First-principles data

- NdTaO4 in P2/c, +2% biaxial strain in the (010) plane, other dimensions held: GGA-PBEsol total magnetic moment per atom 0.50 μB/atom
- GaAlSb2 in P-4m2, -3% biaxial strain in the (001) plane, other dimensions held: GGA-PBE lowest q = 0 optical phonon frequency ν_opt (minus sign if imaginary) 50.61 1/cm
- PtPd2NiGe4 in Pm, -4.5% biaxial strain in the (001) plane, other dimensions held: GGA-PBE density of electronic states g(E) within roughly 0.2 eV on either side of the Fermi level 0.315 states/eV per atom, strain energy per atom 69.84 meV per atom, ⟨σ∥⟩ (tension positive) -17.35 GPa
- GeSi3O8 in C2, -0.5% uniaxial strain along [010]: GW (G₀W₀@PBE) theoretical Eg 8.08 eV
- AlP3N4 in Pmm2: PBE+D3(BJ) density of electronic states g(E) within roughly 0.2 eV on either side of the Fermi level 0.259 states/eV per atom
- Mg4Cd3O7 in R-3m: SevenNet-l3i5 (machine-learned potential) atomic volume 11.3 Å³ per atom
- CuBr in P63/mmc: GFN1-xTB (tight binding) theoretical Eg 1.00 eV; vs observed: CuBr (cubic, F-43m): band gap = 2.94 eV (293 K)
- Y6Ni16Si7 in Fm-3m: GGA-PBE highest spin moment of any atom 0.000 μ_B
- Li5Mn3P4O16 in Pm: r²SCAN total magnetic moment per atom 0.50 μB/atom
- Hf2Cr3B6 in Cmmm: GGA-PBE total magnetic moment per atom 0.00 μB/atom
- Mo2SeTe3 in P3m1, -1% uniaxial strain along [0001]: rVV10 avg. transverse strain εT 0.098 %
- AgCrHfS4 in P2/m: LDA (remark: doubtful: the k-mesh, or the interpolation on it, may be too coarse) total magnetic moment per atom 0.42 μB/atom
- CdHgZn2S4 in P3m1, +2% biaxial strain in the (10-10) plane, other dimensions held: SevenNet-l3i5+D3(BJ) (machine-learned potential) lowest q = 0 optical phonon frequency ν_opt (minus sign if imaginary) 30.75 1/cm
- Hf2Zr3CN4 in R-3m, -1% biaxial strain in the (0001) plane: r²SCAN atomic volume 11.9 Å³ per atom
- Au5HCl4 in I4/mmm, on the lattice of Au5HBr4: HSE03 theoretical Eg 1.04 eV
- Zr3Bi in P63/mmc: r²SCAN formation energy per atom -0.23 eV per atom